| formula | space group | system | method | remark | ordinary Hall coefficient for B ∥ a and ωcτ ≪ 1 at 295 K (RH < 0 for electrons) [×10⁻¹⁰ m³/C] | initial slope dρ_H/dB of the ordinary Hall resistivity at 295 K for B ∥ c (negative if electron-like) [×10⁻¹⁰ m³/C] | 295 K ordinary Hall coeff. (low field, avg. over directions, − for electrons, + for holes) [×10⁻¹⁰ m³/C] |
|---|---|---|---|---|---|---|---|
| PbZnBa | No. 194 | cell and coordinates from the r²SCAN meta-GGA | r²SCAN + Boltzmann transport with a constant relaxation time | this method missed its lab check on Hall coefficients for a constant mean free path; a component's sign depends on the scattering that is assumed; so anisotropic that a polycrystal's value can lie far from the mean | 11.6 | -317 | -98.0 |